DFT results

When a neutral Hf vacancy in HfNi6Sn (space group P4/mmm) (32-atom cell, from the pure elements) is calculated with SevenNet-l3i5 (machine-learned potential), the formation energy is 3.8 eV.

When the Mg2Rh3In (100) surface (space group Cmmm) (film 11.0 angstroms in thickness) is calculated with DFT-HSE06 (remark: doubtful: it includes the strain energy of another functional's geometry), the surface energy γ is 1.7 J/m².

We ran DFT-r2SCAN on the (010) surface of Ag2HgSiSeTe3 (space group Cm) (8.8 Å film) and found that its surface energy γ is 0.3 J/m².

We ran PET-OMAD-S (machine-learned potential) on the Zr2Ti2N3 (110) surface (space group C2/m) (film 9.0 angstroms in thickness) and found that its surface energy γ is 2.5 J/m².

When Ti replacing Zr (Ti_Zr) (next to 2 C and 4 N) in Hf3Zr3CN3 (space group P1) (1 in every 9 substituted) is calculated with BEEF-vdW, the mean density of states in a window of roughly ±0.4 eV centred on EF is 0.579 states/eV per atom.

We ran DFT-PBEsol on a (001) film of Ti4CSb2 (about 14 Å thick (on the ordered crystal's own axes)) and found that its mean density of states in a window of roughly ±0.2 eV centred on EF is 0.983 states/eV per atom.

When a slab cut parallel to the (111) plane of PdIn2 (around 7 angstroms thick, outermost indium swapped out for cadmium) is calculated with DFT-r2SCAN (remark: doubtful), the electron work function is 3.8 eV.

We ran DFT-HSE06 on YAl (space group Pm-3m) and found that its mean density of states in a window of roughly ±0.4 eV centred on EF is 0.295 states/eV per atom.

We ran BLYP on Pt replacing Si (Pt_Si) in ditantalum silicide (Ta2Si) (space group I4/mcm) (1 in every 8 substituted) (remark: doubtful: it includes the strain energy of another functional's geometry) and found that its energy of substitution is -0.2 eV.

When a (001) slab of silver antimony disulfide (AgSbS2) (space group P2/c) (film 16.2 angstroms in thickness) is calculated with DFT-PBEsol, the IP is 4.8 eV.

When a neutral Pt-on-Pd antisite defect (Pt_Pd) in PtPdS4 (space group P21/c) (pure-element reservoirs, 24-atom supercell) is calculated with SCAN+rVV10 (remark: doubtful: it includes the strain energy of another functional's geometry), the formation energy is -0.1 eV.

When As replacing Si (As_Si) in Mg3Si2 (space group P4/mbm) (1 in every 16 substituted) is calculated with DFT-HSE06 (remark: doubtful), the energy of substitution is -0.8 eV.